{"compound": "complex of aluminum and an adjacent fourfold-coordinated vacancy in HfO₂ with Δμ(O) set to −2 eV", "method": "VASP (PBEsol, Makov-Payne)", "thermal ionization energy of the first trapped electron [eV]": 1.10, "E_relax for the first trapped electron [eV]": 1.21, "optical trap depth of the first electron [eV]": 2.31}